Computed values

At the r2SCAN+rVV10 with HSE06 band edges level, potassium substituting for aluminum ($\mathrm{K_{Al}}$) in ordered In$_{0.75}$Al$_{0.25}$As (#215) (atomically ordered alloy) (remark: a charge may not be stable) shows a highest stable charge of 1 e.

According to r²SCAN, monoclinic (P21/c) HfO2 with Sr on 3.12% of the cation sites, compensating vacancies on 1.56% of the O sites and uncompensated vacancies on 1.56% of the O sites (stress-free, one quasi-random Hf31SrO62 cell) (remark: not checked against measurements) has a mean static permittivity (at fixed strain) of 17.9, a mean optical permittivity of 4.66, a lowest principal static permittivity (at fixed strain) of 14.8, a middle principal static permittivity (at fixed strain) of 18.7 and a highest principal static permittivity (at fixed strain) of 20.0.

According to HSE06 on r2SCAN+rVV10 geometries, a slab model of the orthorhombic Pca21 HfO$_2$ (001) surface (free-standing, 6 cation layers) ([001] polar axis, two-sided H$_2$O adsorption, 1 per side per 26 Å² cell, sides defined by the as-cut polarization) (remark: not checked against measurements; the film left that phase as it relaxed, and what it became depends on the search; sensitive to the arrangement of H; the k-mesh can miss a band edge) has an electron affinity (polarization's positive face) of 1.56 eV.

At the binary-encounter-Bethe (BEB) theory on G0W0 levels//ωB97X-D3(BJ) level, gaseous Pd(OH) (name: hydroxopalladium) (remark: not checked against measurements) shows an electron-impact ionization rate coefficient (Maxwellian electrons, kT = 2 eV) of 4.2e-16 m³/s, an electron-impact ionization rate coefficient (Maxwellian electrons, kT = 3 eV) of 3e-15 m³/s, an electron-impact ionization rate coefficient (Maxwellian electrons, kT = 5 eV) of 1.6e-14 m³/s and an electron-impact ionization rate coefficient (Maxwellian electrons, kT = 10 eV) of 7.3e-14 m³/s.

According to LAK + Landauer transport, Si at the Σ3 (112)[1-10] symmetric tilt grain boundary (coherent twin) in bcc W (substituting for W, 8.13 solute atoms per nm²) (remark: the same calculation in r2SCAN missed its lab check on pure metals' clean boundaries; the solute changed the boundary's structure; may not be converged) has a specific resistance added to the clean boundary's of 1.12 fΩ m², a specific resistance of 2.23 fΩ m², a mean electron reflection probability of 62.0 % and a Landauer conductance per area of 0.2781 ×10¹⁵ S/m².

According to transition-state theory with Eckart tunneling on r2SCAN-D4//ωB97X-D3(BJ), the silyl-transfer reaction Pt(CH$_3$)$_2$(CO)$_2$ + Si$_2$H$_6$ → Pt(SiH$_3$)(CH$_3$)(CO)$_2$ + SiH$_3$CH$_3$ in the gas phase (remark: not checked against measurements; a far lower saddle may exist) has a log10 of the rate constant in cm³ molecule⁻¹ s⁻¹ (100 °C, high-pressure limit) of -28.7, a log10 of the rate constant in cm³ molecule⁻¹ s⁻¹ (200 °C, high-pressure limit) of -25.9, a log10 of the rate constant in cm³ molecule⁻¹ s⁻¹ (300 °C, high-pressure limit) of -24.0 and a log10 of the rate constant in cm³ molecule⁻¹ s⁻¹ (400 °C, high-pressure limit) of -22.7.

At the PBEsol on rescaled r2SCAN geometries level, the W_Ru-N_i pair in Ru (#194) (supercell, N$_{sites}$ = 96) (remark: not checked against measurements) shows a binding energy (of the most stable configuration found, positive if they attract) of 0.326 eV.

According to CCSD(T)//ωB97X-D3(BJ), the reaction of Nb(OH)2F3 with H2O to form Nb(OH)3F2 and HF in the gas phase (remark: the same calculation in ωB97M-V missed its lab check on transition metals' reaction enthalpies) has a reaction enthalpy at 298 K of 29.8 kJ/mol.

According to B2GP-PLYP-D3(BJ)//ωB97X-D3(BJ), gaseous B(iPr)3 (name: triisopropylborane) has a vertical ionization energy of 9.42 eV and an adiabatic ionization energy of 8.58 eV.

At the LAK on r2SCAN geometries level, SnO$_2$ (P42/mnm) with a substitutional selenium concentration of 1.7×10²¹ cm⁻³ (3.12% of the oxygen positions) (periodic array of neutral dopants, undoped r2SCAN lattice, site symmetry m, no SOC) (remark: not checked against measurements; another form is close in energy, and other methods may prefer it) shows a number of free carriers per dopant in the host's bands of 0.00.

According to HSE06, N_O defect near the interface between amorphous HfO$_2$ and the amorphous In$_3$GaZn$_2$O$_8$ beneath it (layer: amorphous In$_3$GaZn$_2$O$_8$, distance from interface 1: 2.6 Å, bonded atoms: 3 In + 1 Zn) (remark: one site in one model) has a net spin moment (charge state +2) of 1 μB, a length of the N atom's shortest bond, to O (charge state +2) of 1.329 Å, an intrinsic atomic orbital (IAO) charge of the N atom (charge state +2) of -0.45 e and a largest Hirshfeld spin of one atom, on N (charge state +2) of 0.57 μB.

At the RPBE-D3(0) on r2SCAN+rVV10 geometries level, one He atom on free-standing graphene with a divacancy whose 4 rim atoms each carry one H (remark: r2SCAN+rVV10 missed its lab check on the few such cases measured; partly strain, at r2SCAN+rVV10's lattice constant) shows an energy relative to the free gas (at the transition state for passing through) of 1.80 eV and a barrier to pass through the sheet from its physisorption well of 1.83 eV.

According to RPBE + harmonic transition-state theory on rescaled r2SCAN geometries and vibrations, I migration by the interstitial mechanism in HfN (Fm-3m) (at rest I takes a site of N and pushes that atom out, under 1 bar of I2, as if the solution stayed dilute and no compound formed) (remark: not checked against measurements; the lowest interstitial has a host atom off its site, which may take a high barrier to reach; the small cell strains the interstitial, raising its energy; the small cell strains the saddle, raising its energy; a lower path may have been missed; reaching this path from the most stable site may cost more) has a log10 of the permeability in atoms/(m s) (100 °C) of -210.6, a log10 of the permeability in atoms/(m s) (400 °C) of -108.9 and a log10 of the permeability in atoms/(m s) (800 °C) of -61.6.

According to HSE06 on r2SCAN geometries, an O atom (bonded to 3 In; to 3 In and 1 Ga without the defect; 3.40 Å from the defect) at interstitial H (charge +1; as a hydroxyl; nearest metals In at 2.4 Å, Zn at 2.6 Å, In at 2.6 Å, In at 2.9 Å and Ga at 3.0 Å) in non-crystalline In–Ga–Zn oxide with [In]:[Ga]:[Zn] = 3:1:1 (remark: such values missed their lab check; a learned potential made the glass) has a quadrupole coupling C_Q of ¹⁷O of 4.29 MHz.

According to DD-r2SCAN, nitrogen substituting for oxygen ($\mathrm{N_{O}}$) in cubic Sc$_2$O$_3$ (#206) (total magnetic moment 1 μB for q = +2 and 0 μB for q = +1) has a mass-weighted displacement ΔQ between the charge states (+2/+1) of 1.71 amu^½ Å and a largest displacement of an atom between the charge states (+2/+1) of 0.13 Å.

According to optB86b-vdW on r2SCAN geometries, vacancy-assisted potassium migration in Ru$_2$Al$_3$ (#139) (on the Al sublattice, in a pair with one Al vacancy) (remark: not checked against measurements) has a solute-vacancy binding energy (positive if they attract) of 0.98 eV.